DFT results

wurtzite aluminum nitride (space group P6_3mc, hexagonal), scandium-hydrogen pair (Sc_{Al}–H_{i}), charge 0, spin 1/2, about Cs symmetry, nucleus: Al with 4 N at 1.87 to 1.89 Å, 3.98 Å from the atom with the most spin | r2SCAN on HSE06 geometries (remark: this charge is never the stable one; the isotropic part lacks core polarization) | isotropic hyperfine parameter a for ²⁷Al: 26.5 MHz | ²⁷Al anisotropic hyperfine constant b (A∥ = a + 2b): 2.61 MHz
α-Al2O3 (space group R-3c), C on O's site next to interstitial Cu, charge +1, spin 1, about C1 symmetry, nucleus: Al with 5 O at 1.83 to 2.03 Å and 1 C at 2.11 Å, 2.11 Å from the atom with the most spin | DD-PBE0 on HSE06 geometries (remark: the isotropic part lacks core polarization) | isotropic hyperfine parameter a for ²⁷Al: 43.2 MHz | ²⁷Al anisotropic hyperfine constant b (A∥ = a + 2b): 5.70 MHz